We ran RPBE//rev-vdW-DF2 on Mo((CH3)3CN)2Cl2 adsorbed on Mo(110) precovered with 2.3 (CH3)3CN per nm² (1.75 nm² cell) (remark: the same calculation in rev-vdW-DF2 missed its lab check on clean surfaces; it may split as it lands; an adsorbed state may be short-lived) and found that its adsorption energy penalty vs. the clean surface (positive = weaker binding) is 3.98 eV.

We ran rev-vdW-DF2 on atomic hydrogen on the Ni-terminated (100) surface of δ-Ni2Si (lattice axes b < a < c), precovered with 1.9 Cl atoms per nm² (in-plane cell area 1.05 nm²) (remark: this method missed its lab check on clean surfaces) and found that its reaction energy of formation from gaseous H2 is -0.19 eV and its adsorption energy penalty vs. the clean surface (positive = weaker binding) is 0.08 eV.

We ran r2SCAN on a Ga atom (bonded to 4 O; 3.52 Å from the defect) at interstitial H (charge -1; as H on metal; nearest metals Zn at 1.8 Å, Zn at 1.8 Å, Zn at 2.5 Å, Zn at 2.7 Å and In at 3.0 Å) in amorphous In-Ga-Zn-O (In:Ga:Zn = 1:1:2) (remark: such values missed their lab check; a learned potential made the glass; usually not the lowest form at this charge) and found that its NQCC C_Q for Ga-71 is -11.5 MHz and its η (EFG) is 0.81.

When Co on Ga's site in wurtzite GaN [P63mc] (charge +1, spin 5/2, about C3v symmetry, nucleus: Ga with 4 N at 1.94 to 1.96 Å, 5.2 Å from the atom with the most spin) is calculated with PBEsol on HSE06 geometries, the ⁶⁹Ga quadrupole coupling constant is 4.75 MHz and the integrated spin magnetization in the atom's Voronoi volume is -0.001 electrons.

When the ligand transfer F* + SiF2Cl2 → Cl* + SiF3Cl, which hands Cl to a top La atom (originally bonded to 9 F) on LaF3(0001) (surface area of 1.33 nm² per cell) is calculated with RPBE//r²SCAN+rVV10 (remark: r2SCAN+rVV10 missed its lab check on barriers; a higher saddle may lie on the way; other bonds change too; the saddle covers only part of the step), the reverse barrier height referenced to the adsorbed products is 0.71 eV.

We ran r2SCAN on a Si•(Si₂Ge) dangling bond near the HfO2/SiO2/Si0.75Ge0.25(001) interface with the Si0.75Ge0.25 held to the Si in-plane lattice (0.4 Å into the Si0.75Ge0.25 from interface 1, the upper (001) face of Si0.75Ge0.25 against SiO2, total charge -1, reaction: Si-H + H in a bond of the channel → bare Si + H2) (remark: one path at one site in one model; the bonds that change differ from those named; the same calculation in HSE06 missed its lab check) and found that its Ea (forward) is 0.97 eV, its reverse activation energy is 1.28 eV and its energy of reaction (final minus initial state) is -0.31 eV.

We ran optB86b-vdW on r²SCAN geometries on rhenium diffusion via vacancies in hexagonal molybdenum monocarbide [P-6m2, hexagonal] (on the Mo sublattice, in a pair with one Mo vacancy) (remark: the same calculation in r2SCAN missed its lab check; a structure wasn't relaxed in its final electronic state) and found that its Ea for diffusion at constant cv is 3.27 eV.

When the gas-phase dissociation Mn(OH)(Me-amd) → Mn(OH) + Me-amd (Me-amd: N,N'-dimethylacetamidinato) is calculated with ωB97M-V//ωB97X-D3(BJ) (remark: not checked against measurements), the bond dissociation energy at 0 K is 3.90 eV.

We ran RPBE on r²SCAN geometries on an K atom occupying an Zr site in amorphous Cu50Zr50 (avg. over sites) (remark: not checked against measurements; a learned potential made the glass; only 1 site gave a value) and found that its substitution energy with bulk K and bulk Zr as reference states is 3.34 eV.

When a Zr atom (in a molecule with no bond to the surface; bonded to 3 N and 5 C) of intact adsorbed ZrCp(NMe2)3 on α-cristobalite SiO2(101) with OSiMe3 and OH coverages of 2.4 and 2.4 nm⁻² (coverage = 0.61/nm2) is calculated with HSE06 ΔSCF on r²SCAN+rVV10 geometries (remark: not checked against measurements; one of several forms of this termination; less sure for a transition metal in a compound), the Zr 3d5/2 core-level binding-energy shift relative to Zr bonded to 3 N and 5 C in gaseous ZrCp(NMe2)3 is -0.73 eV.

When a free-standing (101) slab of polar orthorhombic (Pca21) HfO2 with 8 cation layers (polar axis: c, adsorbed H2O: 5 per face, cell area: 36 Å²) is calculated with PBEsol on r²SCAN+rVV10 geometries (remark: not checked against measurements; includes the effect of the field from its faces' net charge), the total energy referenced to the bulk monoclinic (P21/c) crystal and isolated H2O molecules at T = 0 K is -149.0 meV per cation.

When the H_i–Si_La pair in hexagonal lanthanum oxide (charge 0, atom: Si with 4 O at 1.65 to 1.68 Å, part of the defect) is calculated with PBEsol ΔSCF on r²SCAN geometries (remark: such values missed their lab check; the frozen core may make Si's shifts 10 to 20% too large), the ΔEB(Si 2p) relative to Si_La (q = +1) is -0.05 eV.